DFT results

formula, case, method, bond length from V to Cl [Å], bond length from V to hydroxide [Å], shortest bond length from V to water [Å], longest bond length from V to water [Å]
aqueous [VCl(OH)(H2O)4]⁺ ion, "six-coordinate octahedral, total spin 1", B3LYP-D4/C-PCM with no outer waters, 2.339, 1.831, 2.106, 2.143